According to DFT (r2SCAN), chalcopyrite CuBS$_2$ has a highest vibration at Γ, without the longitudinal shift of 654 cm⁻¹, a strongest Raman line between 120 and 400 cm⁻¹ of 351 cm⁻¹, a scattering efficiency of the strongest Raman line between 120 and 400 cm⁻¹ of 607.4 10⁻⁹ per cm and steradian, a scattering efficiency of all the Raman lines between 120 and 400 cm⁻¹, longitudinal ones aside of 1554.5 10⁻⁹ per cm and steradian and a share of the strongest Raman line between 120 and 400 cm⁻¹ in the spectrum's area of 30 %. At the r2SCAN+rVV10 level, cesium hexachloroantimonate (CsSbCl$_6$) in C2/c shows a highest vibration at Γ, without the longitudinal shift of 350 cm⁻¹, a strongest Raman line between 120 and 400 cm⁻¹ of 321 cm⁻¹, a scattering efficiency of the strongest Raman line between 120 and 400 cm⁻¹ of 958.2 10⁻⁹ per cm and steradian, a scattering efficiency of all the Raman lines between 120 and 400 cm⁻¹, longitudinal ones aside of 1438.3 10⁻⁹ per cm and steradian and a share of the strongest Raman line between 120 and 400 cm⁻¹ in the spectrum's area of 64 %. According to DFT (r2SCAN), orthorhombic lithium gallium selenide has a highest vibration at Γ, without the longitudinal shift of 353 cm⁻¹, a strongest Raman line between 120 and 400 cm⁻¹ of 165 cm⁻¹, a scattering efficiency of the strongest Raman line between 120 and 400 cm⁻¹ of 734.6 10⁻⁹ per cm and steradian, a scattering efficiency of all the Raman lines between 120 and 400 cm⁻¹, longitudinal ones aside of 993.8 10⁻⁹ per cm and steradian and a share of the strongest Raman line between 120 and 400 cm⁻¹ in the spectrum's area of 46 %. According to DFT (r2SCAN), BaIn2PbBi in I-4m2 has a highest vibration at Γ, without the longitudinal shift of 159 cm⁻¹, a lowest optical vibration of 32 cm⁻¹ and a frequency of Ba in step with its own copies of 45 cm⁻¹.